Calculated properties

r2SCAN ΔSCF predicts that Sn on In's site next to a vacancy of As in CuAu-I ordered InGaAs2 (space group P-4m2) (In and Ga in alternate (001) planes (the real alloy is mostly random), charge 0, atom: As with 2 Ga at 2.49 to 2.50 Å, 1 In at 2.65 Å and 1 Sn at 2.73 Å, 2.7 Å from the defect) (remark: such values missed their lab check; one k-point can split like atoms by about 0.3 eV) has a change in arsenic 3d binding energy from its perfect-crystal value of 0.07 eV, an initial-state component of the arsenic 3d XPS chemical shift, referenced to the defect-free host of 0.17 eV and a final-state contribution to the As 3d core-level shift relative to the perfect crystal of -0.10 eV.
PW6B95-D3(BJ)//ωB97X-D3(BJ) gives the gas-phase reaction Mo(N(CH3)2)4 + cyclo[NHSiH2NHSiH2] → Mo(NHSiH2NHSiH2N(CH3)2)(N(CH3)2)3 (second reactant: a molecular model of a silazane ring of two Si; surface modeled: silicon nitride) (remark: not checked against measurements; a structure keeps a stray imaginary mode; part of the path wasn't followed, so the barrier may be higher; one step's saddle wasn't found in DFT) a singlet TS enthalpy at 298 K with respect to the isolated reactants (step 1 of 2) of -6.8 kJ mol⁻¹.
G0W0@ωB97X-D3(BJ)//ωB97X-D3(BJ) gives gaseous GeCl3(Me-amd) (name: trichloro(N,N'-dimethylacetamidinato)germane) an electron binding energy of occupied level 1, numbered downward from the highest with degenerate levels taken together of 9.1 eV, an electron binding energy of occupied level 2, numbered downward from the highest with degenerate levels taken together of 10.7 eV, an electron binding energy of occupied level 3, numbered downward from the highest with degenerate levels taken together of 10.7 eV, an electron binding energy of occupied level 4, numbered downward from the highest with degenerate levels taken together of 10.9 eV, an electron binding energy of occupied level 5, numbered downward from the highest with degenerate levels taken together of 11.3 eV and an electron binding energy of occupied level 6, numbered downward from the highest with degenerate levels taken together of 11.3 eV.
r²SCAN gives an O vacancy holding one H in amorphous In-W oxide (In:W = 5:1) (charge +1, with H bonded to W at 1.84 Å, W at 1.90 Å, and 2.24 Å from the nearest O) (remark: a learned potential made the glass; this method's wavenumbers just missed their lab check) an ω_max of H (harmonic) of 1906 cm⁻¹ and a Bader net charge on hydrogen of -0.48 e.